DFT results

[r2SCAN+rVV10] bare NiAl(110), surface Al atom (bonded to 6 Ni and 3 Al, and to F of the adsorbate; 0.2 Å above the adsorbate-free surface's top heavy atom) beside reacted ClF3 (split into Cl (on Al and Ni) and 3 × F (on Al)), coverage 1.08 per nm² (remark: other products may be lower): shortest bond length Al-Ni = 2.46 Å, longest bond length Al-Ni = 2.64 Å, shortest bond length Al-Al = 2.92 Å, longest bond length Al-Al = 2.96 Å, bond length Al-F (to the adsorbate) = 1.68 Å